Calculated properties

RPBE on rescaled r2SCAN geometries (VASP) gives substitutional Sn on the Ru site at the (111) intrinsic stacking fault in ruthenium (Fm-3m, no. 225) (remark: not checked against measurements; the reference site may not be converged) an E_seg at the site nearest the fault plane, negative for binding of 0.734 eV and a segregation energy at the lowest-energy site near the fault (negative = bound) of -0.069 eV.
r2SCAN (VASP) predicts that one Se atom replacing Si at a (6,2) stacking fault (double Shockley type) on the (0001) plane of silicon carbide (P6_3mc, no. 186) (4H polytype, Zhdanov notation read towards the Si face, charge state 0) (remark: not checked against measurements; a lower structure may be missing) has a segregation energy at the site closest to the fault plane (relative to the bulk cubic site, negative if bound) of 0.039 eV and an E_seg at the lowest-energy site near the fault (referenced to the cubic site in the bulk, negative means bound) of 0.034 eV.
r2SCAN meta-GGA gives substitutional W solute on the Cu site at a coherent (111) twin boundary in copper (Fm-3m, no. 225) (remark: not checked against measurements) an E_seg at the site nearest the fault plane, negative for binding of 0.083 eV and a segregation energy at the lowest-energy site near the fault (negative = bound) of -0.011 eV.
r2SCAN meta-GGA predicts that Nb-site Be at the energy barrier top for 1/2[1-11] shear on (110) in niobium (Im-3m, no. 229) (remark: not checked against measurements) has an E_seg at the site nearest the fault plane, negative for binding of -0.171 eV and a change in fault energy per 1% of sites, estimated for a dilute random solid solution of -6.9 mJ/m².